Relaxed structures from a DFT study of the aqueous cleavage of the Si-O bond of Si((CH2)3NH2)(OH)2-OSiH3 (a cluster model of a low-k film or a silane's monolayer) by water (helped by H3PO4); 3 further explicit waters

They can include metastable forms and fragments. Learned potentials proposed many of the starting structures.

The reactants' complex (3 C, 24 H, 1 N, 11 O, 1 P and 2 Si atoms, singlet), relaxed in B3LYP-D4 in a continuum of water:
42
pbc="F F F"
N -1.678 -0.748 2.624
C -2.646 -1.633 1.911
C -2.359 -1.767 0.418
C -1.152 -2.65 0.033
Si 0.547 -1.916 0.13
O 0.713 -0.564 -0.791
O 0.883 -1.556 1.701
O 1.613 -3.008 -0.462
Si 2.926 -3.254 -1.425
O 1.932 2.792 -1.602
O -1.869 1.878 1.736
P -1.117 2.294 0.511
O -1.858 1.789 -0.828
O -1.139 3.878 0.437
O 0.298 1.776 0.354
O 0.117 4.809 -1.685
O 1.971 0.81 2.248
O 2.014 0.357 -3.025
H -0.699 -1.073 2.497
H -1.874 -0.729 3.631
H -3.642 -1.195 2.068
H -2.62 -2.614 2.406
H -2.272 -0.762 -0.029
H -3.269 -2.209 -0.017
H -1.268 -2.962 -1.02
H -1.17 -3.586 0.62
H 0.514 0.321 -0.374
H 1.409 -0.733 1.915
H 3.963 -2.228 -1.159
H 3.467 -4.599 -1.122
H 2.527 -3.19 -2.852
H 1.982 2.04 -2.233
H 1.401 2.427 -0.855
H -1.734 0.244 2.275
H -2.812 1.973 -0.842
H -0.679 4.261 -0.379
H 0.8 4.101 -1.822
H -0.448 4.78 -2.472
H 1.392 1.284 1.6
H 2.878 0.971 1.946
H 1.423 0.27 -3.788
H 1.535 -0.079 -2.282

The products' complex (3 C, 24 H, 1 N, 11 O, 1 P and 2 Si atoms, singlet), relaxed in B3LYP-D4 in a continuum of water:
42
pbc="F F F"
N -1.409 1.8 -1.634
C -0.872 2.734 -0.603
C 0.616 3.002 -0.788
C 1.535 1.771 -0.685
Si 1.838 0.994 0.969
O 0.432 0.607 1.753
O 2.754 -0.365 0.824
O 1.345 -2.054 -0.802
Si 1.944 -2.849 -2.128
O -4.186 1.349 -1.35
O -3.513 -1.176 -0.646
P -2.123 -1.254 -0.089
O -2.026 -0.21 1.119
O -1.952 -2.699 0.551
O -0.977 -0.959 -1.043
O 0.656 -1.304 3.646
O 0.407 -3.184 1.575
O 2.708 2.075 1.861
H -2.455 1.74 -1.583
H -1.068 0.821 -1.506
H -1.097 2.289 0.375
H -1.439 3.67 -0.691
H 0.904 3.758 -0.04
H 0.758 3.48 -1.773
H 1.217 0.978 -1.382
H 2.543 2.058 -1.032
H 0.522 -0.035 2.505
H 2.343 -1.063 0.26
H 1.047 -3.964 -2.523
H 3.27 -3.381 -1.74
H 2.088 -1.92 -3.277
H -4.028 0.396 -1.117
H -4.677 1.331 -2.185
H -1.161 2.106 -2.583
H 0.432 -1.614 -0.892
H -1.051 -2.886 0.973
H 1.474 -1.31 4.168
H -0.063 -1.353 4.296
H 0.553 -2.55 2.312
H 0.927 -2.837 0.819
H 2.887 1.885 2.794
H -1.103 0.124 1.293

An intermediate (3 C, 24 H, 1 N, 11 O, 1 P and 2 Si atoms, singlet), relaxed in B3LYP-D4 in a continuum of water:
42
pbc="F F F"
N -0.857 3.224 -0.333
C 0.275 3.208 0.645
C 0.728 1.785 0.953
C 1.248 1.015 -0.269
Si 1.956 -0.72 -0.014
O 1.151 -2.012 -0.81
O 3.206 -0.943 1.1
O 3.11 -0.656 -1.358
Si 3.62 0.262 -2.592
O -2.819 1.536 0.617
O -3.695 -2.008 -0.095
P -2.259 -2.197 0.226
O -1.664 -1.025 1.083
O -2.055 -3.534 1.036
O -1.39 -2.292 -1.083
O -4.591 0.347 -1.151
O 0.407 -3.776 1.845
O 0.803 -1.142 1.371
H -1.228 4.174 -0.457
H -1.649 2.599 -0.011
H -0.089 3.71 1.552
H 1.087 3.81 0.214
H -0.104 1.247 1.429
H 1.52 1.867 1.716
H 0.436 0.883 -1.009
H 2.006 1.639 -0.771
H 1.553 -2.184 -1.674
H 4.074 -0.838 0.683
H 4.609 -0.5 -3.399
H 4.283 1.514 -2.127
H 2.503 0.663 -3.494
H -2.36 0.702 0.851
H -3.504 1.243 -0.029
H -0.561 2.896 -1.26
H -0.378 -2.191 -0.96
H -1.107 -3.689 1.375
H -4.324 -0.54 -0.804
H -5.53 0.434 -0.929
H 0.472 -3.939 2.798
H 0.673 -2.825 1.719
H 1.045 -0.71 2.203
H -0.601 -1.036 1.216
